{"compound": "Nb1 O6 Pb2 Ti1", "space_group": "P4/mmm, no. 123", "system": "Sb_Pb, 1 of 8 replaced", "method": "HSE12", "D(E) averaged from about 0.4 eV below to about 0.4 eV above EF [states/eV per atom]": 0.264}
{"compound": "Co1 Pt5", "space_group": "P4/mmm, no. 123", "system": "(110) slab, film thickness 7.7 Å", "method": "HSE06", "D(E) averaged from about 0.2 eV below to about 0.2 eV above EF [states/eV per atom]": 0.449, "spin polarisation near the Fermi level [%]": -4.29, "largest local spin magnetic moment μ_spin [μB]": 2.541}
{"compound": "Ag1 Cu1 Ni1 Sn1", "space_group": "P2_1/m, no. 11", "system": "V_Cu^{0}, simulation box of 32 atoms", "method": "PBEsol", "D(E) averaged from about 0.4 eV below to about 0.4 eV above EF [states/eV per atom]": 0.405}
{"compound": "Co2 Ga1 Sc3", "space_group": "P4/mmm, no. 123", "system": "Mn_Co, 1 of 8 replaced", "method": "r2SCAN", "remark": "doubtful", "net spin magnetization integrated over the cell [μB]": 6.997}
{"compound": "Ga1 Mg2", "space_group": "P-62m, no. 189", "system": "Li_Mg (next to 6 Ga and 6 Mg), 1 of 24 replaced", "method": "WC", "D(E) averaged from about 0.4 eV below to about 0.4 eV above EF [states/eV per atom]": 0.380}
{"compound": "Ir3 Rh1", "space_group": "I4/mmm, no. 139", "system": "(100) slab, film thickness 3.8 Å", "method": "r2SCAN+rVV10", "γ_surf [J/m²]": 3.41}
{"compound": "Ag1 Ge1 In1 Se4", "space_group": "I-4, no. 82", "system": "V_Ag^{0}, simulation box of 35 atoms", "method": "HSE06", "theoretical largest energy gap near the Fermi level [eV]": 1.905, "theoretical energy of the lowest unoccupied state relative to the highest occupied state [eV]": 0.000, "observed": "undoped Ag1 Ge1 In1 Se4 (tetragonal): band gap 1.58 eV"}
{"compound": "Ca2PbBr6", "system": "neutral Pb-on-Ca antisite in a sheet, 27-atom cell", "method": "HSEsol", "theoretical largest energy gap near the Fermi level [eV]": 4.252, "theoretical energy of the lowest unoccupied state relative to the highest occupied state [eV]": 4.252}
{"compound": "ordered Cd0.5Hg0.5S0.25Te0.75", "space_group": "R3m, no. 160", "method": "Stillinger-Weber (force field)", "lowest q = 0 optical phonon frequency ν_opt (minus sign if imaginary) [1/cm]": 30.53}
{"compound": "Mg5Bi", "space_group": "P-62m", "system": "(10-10) surface, 4.8 Å film", "method": "AM05", "theoretical E_gap [eV]": 0.00}
{"compound": "Ag1 Al3 Ti2", "space_group": "Cmmm, no. 65", "system": "(010) slab, film thickness 6.2 Å", "method": "LDA", "vacuum work function [eV]": 4.38}
{"compound": "D019 Ni3In", "system": "Ag_Ni, dopant: Ag, 16.7%", "method": "PBEsol+DMFT", "long-time d-shell moment in the paramagnet (maximum over sites) [μB]": 0.190, "largest equal-time local magnetic moment of any d shell [μB]": 1.013}
{"compound": "Ag1 Pd1 Sn4", "space_group": "P4/mmm, no. 123", "system": "(101) slab, film thickness 15.1 Å", "method": "PET-MAD-S 1.6 (machine-learned potential)", "γ_surf [J/m²]": 0.52}
{"compound": "Au4 Cu1 Ga1", "space_group": "Cmmm, no. 65", "system": "(010) slab, film thickness 10.9 Å", "method": "r2SCAN", "mean nearest-neighbour distance [angstrom]": 2.677, "film thickness (nucleus to nucleus) [angstrom]": 8.806, "min. internuclear distance [angstrom]": 2.660}
{"compound": "VNbO4", "space_group": "P2/c", "system": "S substituting for O (next to 2 Nb and 1 V), 1 in 16", "method": "vdW-DF2", "theoretical energy of the lowest unoccupied state relative to the highest occupied state [eV]": 0.098}
{"compound": "CsCuBr3", "space_group": "I4/mmm", "system": "neutral Br vacancy (site 2 of 2), 30-atom cell", "method": "PBEsol", "net spin magnetization integrated over the cell [μB]": 0.972, "largest local spin magnetic moment μ_spin [μB]": 0.266}
{"compound": "Ir1 Ti2", "space_group": "I4/mmm, no. 139", "system": "V_Ti^{0}, supercell of 27 atoms, under iridium-rich conditions", "method": "r2SCAN", "defect formation energy [eV]": 2.71}
{"compound": "Rh2CuSi", "space_group": "P4/mmm", "system": "In substituting for Si, 1 in 8", "method": "PBEsol", "substitution energy E_sub [eV]": 2.26}
{"compound": "ordered Sc0.5In0.5N", "space_group": "C2/c, no. 15", "system": "O_N (next to 3 In and 3 Sc), 1 of 16 replaced", "method": "PBEsol", "substitution energy E_sub [eV]": -2.04}
{"compound": "δ-HfN", "method": "r2SCAN", "D(E) averaged from about 0.4 eV below to about 0.4 eV above EF [states/eV per atom]": 0.287}
{"compound": "Bi2 O2 Te1", "space_group": "I4/mmm, no. 139", "system": "Li_Bi, 1 of 10 replaced", "method": "r2SCAN", "D(E) averaged from about 0.4 eV below to about 0.4 eV above EF [states/eV per atom]": 0.224}
{"compound": "Co4 Ni3", "space_group": "P6_3/m, no. 176", "system": "(0001) slab, film thickness 5.9 Å", "method": "HSE06", "net magnetization [μB/atom]": 1.51}
{"compound": "ordered Sn0.1875Ge0.8125", "space_group": "Cm, no. 8", "system": "V_Sn^{0} (site 1 of 3), simulation box of 48 atoms", "method": "r2SCAN+SOC", "D(E) averaged from about 0.4 eV below to about 0.4 eV above EF [states/eV per atom]": 0.141}
{"compound": "Ca4 Mg1 Sr1", "space_group": "P4/mmm, no. 123", "method": "PBEsol", "incompressibility [GPa]": 18}
{"compound": "Ga1 Ni2 Y2", "space_group": "Immm, no. 71", "method": "r2SCAN", "D(E) averaged from about 0.4 eV below to about 0.4 eV above EF [states/eV per atom]": 0.698}
{"compound": "Ag2 Br6 Na1 Sb1", "space_group": "R3, no. 146", "system": "V_Ag^{0} (site 1 of 2), simulation box of 30 atoms", "method": "r2SCAN", "average outward displacement of the defect's nearest neighbors [angstrom]": 0.065, "maximum host-atom displacement [angstrom]": 0.457}
{"compound": "I2 Pd1 Se6", "space_group": "P-1, no. 2", "system": "two-dimensional (2D) nanosheet, 3L", "method": "HSE03", "theoretical minimum direct energy gap [eV]": 1.588}
{"compound": "Au4Ag5In", "system": "(100) film, about 7 Å thick (on the ordered crystal's own axes), with Li for the outermost Ag", "method": "PBEsol", "theoretical E_gap [eV]": 0.00}
{"compound": "I4 O1 S3 Zr2", "space_group": "P1, no. 1", "method": "LDA", "remark": "doubtful: it includes the strain energy of another functional's geometry", "enthalpy of mixing ΔH_mix from the P-1 end members ZrS2I2 and ZrO2I2 [meV atom⁻¹]": -25.17}
{"compound": "TiS2", "system": "Ta substituting for Ti in a sheet, 6.25% Ta", "method": "r2SCAN", "vacuum work function [eV]": 5.70}
{"compound": "Sn2Si5", "space_group": "C2/m", "method": "r2SCAN+rVV10", "theoretical largest energy gap near the Fermi level [eV]": 0.279, "theoretical energy of the lowest unoccupied state relative to the highest occupied state [eV]": 0.279}
{"compound": "Cl6 Rb2 Ta1", "space_group": "Fm-3m, no. 225", "method": "r2SCAN", "D(E) averaged from about 0.2 eV below to about 0.2 eV above EF [states/eV per atom]": 1.083}